First-principles data

Crystal  Space group  Case  Theory  Remark  Result
gas-phase reaction SiF3(NiPr2) → SiF3(NHiPr) + propene  -  -  CCSD(T)//PBE0-D3(BJ)  not checked against measurements  activation enthalpy at 298 K (one step) 293.9 kJ/mol
Si-I  -  C interstitial defect next to Al at a substitutional site, charge 0, spin 1/2, about C2v symmetry, nucleus: Si with 1 C at 1.82 Å and 3 Si at 2.33 to 2.46 Å, 1.82 Å from the atom with the most spin, mean of 2 alike  PBEsol on HSE06 geometries  the isotropic part lacks core polarization  isotropic ²⁹Si hyperfine coupling a 16.4 MHz; axial ²⁹Si hyperfine coupling b (A∥ = a + 2b) 0.36 MHz
amorphous Si3N4 with 4.3 NH2 and 4.3 NH per nm²  -  reaction [C5H7O2]* + Ru(dmbd)(CO)3 → [C5H7O2]Ru(dmbd)(CO)2* + CO (Ru(dmbd)(CO)3 = tricarbonyl(2,3-dimethylbutadiene)ruthenium) at a full inhibitor layer of acetylacetone (enol) (bound by Hacac + NH2* → C5H7O2* + NH3; 3.4 per nm²), less one molecule per cell,, 1.16 nm² cell, gas at 10 Pa  transition-state theory on ωB97M-V//r2SCAN+rVV10  not checked against measurements; an unconfirmed saddle; its edge-sharing tetrahedra may be unusually reactive; one patch of a glass that a learned potential made; the slab has a lower form; with estimated vibrations  Arrhenius activation energy of the reaction from the adsorbed state (250 °C) 1.89 eV; log10 of the rate constant of the reaction from the adsorbed state in s⁻¹ (250 °C) -4.0; log10 of the reverse rate constant in s⁻¹ (250 °C) 5.7; log10 of the reaction probability per collision (250 °C) -15.3
cubic NiAl  Pm-3m, cubic  under a constant hydrostatic pressure of 8 GPa, in tension along [100], other stresses relaxed, stress and strain counted from the hydrostatic state  r²SCAN  -  transverse strain (perpendicular to the load and to [010], at 1% tensile strain) -0.4 %; transverse strain (perpendicular to the load and to [010], at 2.5% tensile strain) -1.0 %; transverse strain (perpendicular to the load and to [010], at 5% tensile strain) -1.9 %; transverse strain (perpendicular to the load and to [010], at 7.5% tensile strain) -2.9 %; transverse strain (perpendicular to the load and to [010], at 10% tensile strain) -3.8 %; transverse strain (perpendicular to the load and to [010], at 12.5% tensile strain) -4.7 %
tricarbonyl(1,3-cyclohexadiene)ruthenium adsorbed on amorphous Al2O3 with 7.2 OH per nm²  -  coverage 0.90 per nm², intact  RPBE-D3//r2SCAN+rVV10  not checked against measurements; one small patch, and a learned potential made the glass; the surface is metastable, as it has a lower form  adsorption energy (negative if bound) -0.83 eV
AlCl adlayer on the Mo(110) surface  -  1.12 nm² cell  r2SCAN+rVV10//rev-vdW-DF2  not checked against measurements; lies above a mixture of thinner and denser layers in rev-vdW-DF2  mean adsorption energy per adsorbate (negative if bound) (3.6 per nm²) -3.38 eV
amorphous SiO2 with 4.1 Si-CH3 per nm²  -  I atom (bonded to Hf; one of 4 alike) of intact adsorbed HfI4, coverage 0.69 per nm²  r2SCAN on r2SCAN+rVV10 geometries  one small patch, and a learned potential made the glass; at best metastable, as a reacted form is lower  Bader charge of I (ground state) -0.56 e; Bader charge of I (with the core hole, counting its charge) 0.10 e; adsorbate's gain of Bader electrons with the core hole (which overstates the charge transfer) 0.10; range of the initial-state I 3d5/2 shifts over the like atoms (highest less lowest) 0.42 eV
porous carbon-doped oxide (SiCOH) with a methyl-to-silicon ratio of 2:3 (Si<sub>27</sub>C<sub>18</sub>O<sub>45</sub>H<sub>54</sub> supercell)  -  reaction Si-O + HF → Si-F + H-O of one molecule with one Si-O bond, at one 1.63 Å bond picked as typical, with the attacked Si bonded to 3 O and 1 C, and the leaving O to 2 Si at an angle of 133° to the bond, at the transition state  r2SCAN+rVV10  the glass is a bond-switching model  Bader charge of the attacked Si 3.14 e; Bader charge of the leaving O -1.57 e; Bader charge of the molecule's F -0.81 e; Bader charge of the transferred H 0.69 e
gaseous Ta(NtBu)(NH2)2⁺  -  singlet, cation of: diamido(tert-butylimido)tantalum  ωB97X-D3(BJ)  -  shortest Ta-N distance (center to ligand) 1.725 Å; longest Ta-N distance (center to ligand) 1.947 Å; smallest N-Ta-N angle 104 degrees; largest N-Ta-N angle 112 degrees
gaseous CdF2  -  name: cadmium difluoride  ωB97M-V//ωB97X-D3(BJ)  -  vertical ionization energy 13.10 eV
amorphous InGaZnO<sub>4</sub>  -  In atom (bonded to 6 O; 3.23 Å from the defect) at an O vacancy holding one H (charge -1; as H on metal; the missing O was bonded to 2 Ga and 1 Zn; nearest metals In at 2.0 Å, In at 2.1 Å, In at 2.4 Å, Ga at 2.8 Å and Ga at 3.5 Å)  HSE06 on r2SCAN geometries  such values missed their lab check, which had only other elements; a learned potential made the glass; it may ionize in a larger cell; metals trap two of the electrons, and in HSE06 such forms are almost never as stable as charge +1  quadrupole coupling C_Q of ¹¹⁵In 177 MHz
clean Co(0001)  -  reaction MoCl4* → MoCl3* + Cl* (further dissociation; following MoCl5 → MoCl4* + Cl*; the grafted Mo is bonded to seven Co of the surface), 0.84 nm² cell  r2SCAN+rVV10  -  zero-point correction to the activation barrier -0.01 eV; zero-point correction to the reaction energy -0.01 eV